Calculated properties

Mg2 Pd4 Sn3 (110) [C2/m], t_film = 7.8 Å
functional: r²SCAN+SOC
remark: doubtful: it includes the strain energy of another functional's geometry
γ_surf: 0.96 J/m²

C40 chromium disilicide (0001), t_film = 12.6 Å
functional: LDA
remark: doubtful: it includes the strain energy of another functional's geometry
γ_surf: 2.23 J/m²

Au1 C2 Na1 (110) [P4/mmm], t_film = 10.5 Å
functional: HSE06
γ_surf: 0.15 J/m²

LaAgInGa [F-43m], (110) surface, 12.6 Å film
functional: MACE-MPA-0 (machine-learned potential)
γ_surf: 0.65 J/m²

Ag3 Ba2 In6 (101̄0) [P6̄2m], t_film = 22.3 Å
functional: PET-OMAD-S (machine-learned potential)
γ_surf: 0.63 J/m²

Bi1 F5 Sr1 (010) [C2/c], t_film = 8.0 Å
functional: PBEsol
γ_surf: 0.44 J/m²

In1 Pd2 Pu2 (101) [P4/mbm], t_film = 3.5 Å
functional: PBEsol
remark: not the ground state
γ_surf: 1.29 J/m²

Ag2 Au1 Pt1 (112̄0) [P6̄m2], t_film = 4.2 Å
functional: LDA
remark: doubtful: it includes the strain energy of another functional's geometry
γ_surf: 1.96 J/m²

Cd4HgS5 [Imm2], (010) surface, 10.3 Å film
functional: WC
γ_surf: 0.48 J/m²

Al3 Rh1 (0001) [P6₃/mmc], t_film = 7.7 Å
functional: PET-MAD-S 1.6 (machine-learned potential)
γ_surf: 1.62 J/m²

Au1 Zr1 (101) [P4/mmm], t_film = 9.8 Å
functional: SCAN+rVV10
γ_surf: 1.77 J/m²

Cu2 Mg4 Ni1 (0001) [R3̄m], t_film = 14.0 Å
functional: HSE06
remark: doubtful: it includes the strain energy of another functional's geometry
γ_surf: 0.83 J/m²

N5 Nb4 (100) [I4/m], t_film = 3.4 Å
functional: r2SCAN
γ_surf: 1.87 J/m²

As3 Sc2 Ti1 (110) [I4/mmm], t_film = 5.3 Å
functional: r2SCAN
γ_surf: 0.67 J/m²

perovskite sodium iron trifluoride (100), t_film = 8.5 Å
functional: SevenNet-l3i5 (machine-learned potential)
γ_surf: 0.44 J/m²

Mg1 Pd6 Zn5 (010) [Cmmm], t_film = 6.1 Å
functional: r²SCAN+D3(BJ)
γ_surf: 1.87 J/m²

Ba1 Pt1 Zn1 (112̄0) [P6̄m2], t_film = 17.5 Å
functional: HISS
remark: doubtful: it includes the strain energy of another functional's geometry
γ_surf: 0.67 J/m²

Co3 Ga1 (100) [I4/mmm], t_film = 5.4 Å
functional: PBEsol
γ_surf: 2.44 J/m²

Au1 Ni2 Sn4 (101̄1) [R3̄m], t_film = 3.6 Å
functional: PET-OMat-S (machine-learned potential)
γ_surf: 0.66 J/m²

K1 La1 Na1 Nb1 O5 (100) [P4/nmm], t_film = 5.8 Å
functional: PBEsol
γ_surf: 0.80 J/m²

Sc4 Si1 Te3 (100) [I4/mmm], t_film = 8.5 Å
functional: MACE-MPA-0 (machine-learned potential)
γ_surf: 0.41 J/m²

Bi1 Cu3 Se4 (010) [Pmn2₁], t_film = 13.7 Å
functional: PBEsol
γ_surf: 0.33 J/m²

Al1 Co2 Cu2 (001) [I4/mmm], t_film = 7.1 Å
functional: BEEF-vdW
remark: doubtful: it includes the strain energy of another functional's geometry
γ_surf: 1.46 J/m²

Ni2B [Fm-3m], (311) surface, 8.7 Å film
functional: r2SCAN
γ_surf: 2.68 J/m²